First-principles data

crystal, symmetry, theory, result
cubic InAs(111)A on a hexagonal MoS₂(0001) substrate, -, r2SCAN+rVV10, work of separation 0.373 J/m²; shortest distance across 3.21 Å; interface dipole -0.342 eV
Hf₈CN₄, R3̄m, r²SCAN, net moment 0.00 μB/atom
monoclinic InTaO₄(110) on an orthorhombic CsS(101) substrate, -, r2SCAN+rVV10, work of separation 0.757 J/m²; shortest distance across 2.56 Å; interface dipole 2.52 eV
monoclinic Ga₂O₃(100) on a chalcopyrite AgGaTe₂(103) substrate, -, r2SCAN+rVV10, work of separation 0.365 J/m²; shortest distance across 1.95 Å; interface dipole -0.246 eV